First-principles data

- rock-salt mercury sulfide (Fm-3m): r2SCAN meta-GGA (remark: doubtful: it includes the strain energy of another functional's geometry) energy difference ΔE with respect to the P3221 phase 156.3 meV/atom